{"compound": "cubic SiC", "space_group": "F-43m", "system": "coherent (111) twin boundary, rotation twin, n = 2×10²⁰ cm⁻³", "method": "LDA on r2SCAN geometries", "remark": "not checked against measurements", "fault energy [mJ/m²]": -5.6}
{"compound": "gas-phase reaction BMe2(StBu) → BMe2 + StBu", "method": "ωB97M-V//PBE0-D3(BJ)", "remark": "not checked against measurements", "bond dissociation enthalpy at 298 K [kJ/mol]": 442.6, "Gibbs energy of reaction at 298 K and 1 bar [kJ/mol]": 387, "Gibbs energy of reaction at 500 K and 1 bar [kJ/mol]": 347, "Gibbs energy of reaction at 700 K and 1 bar [kJ/mol]": 308}
{"compound": "monoclinic ZrO2", "space_group": "P21/c", "system": "C on O's site next to N on O's site, charge +1, on the O site with 3 Zr at 2.05 to 2.16 Å, atom: C with 1 N at 1.28 Å and 4 Zr at 2.34 to 2.84 Å, part of the defect", "method": "PBEsol ΔSCF on r2SCAN geometries", "remark": "such values missed their lab check; less sure, as charge may have moved towards the hole", "core-level C 1s binding-energy shift (relative to interstitial C at charge +4) [eV]": -7.10}
{"compound": "one Bi atom on suspended single-layer h-BN with a 21.8° tilt GB made of 5-7 rings, B-B bonded", "system": "in its adsorbed configuration, reached from the upper face", "method": "r2SCAN+rVV10", "Bader charge of Bi [e]": 0.09, "Hirshfeld moment of Bi [μB]": 2.55, "net spin moment [μB]": 3, "shortest Bi-B distance [Å]": 3.05}